Simulation summary

Task: estimate the a collision-limit estimate on ωB97M-V//PBE0-D3(BJ) result for the gas-phase reaction Nb(NtBu)(OH)3 → Nb(NtBu)(OH)2 + OH (remark: not checked against measurements).
Answer: common logarithm of an upper bound on the high-pressure-limit rate constant in s⁻¹ at 200 °C -34.6, common logarithm of an upper bound on the high-pressure-limit rate constant in s⁻¹ at 300 °C -25.2 and common logarithm of an upper bound on the high-pressure-limit rate constant in s⁻¹ at 400 °C -18.7

Task: estimate the r²SCAN+rVV10 result for isolated ruthenium adatom on an unsupported 2H-MoSe<sub>2</sub> monolayer (remark: the same atoms are lower as another defect; not checked against measurements).
Answer: binding energy of the free neutral atom to the sheet (positive if bound) 2.47 eV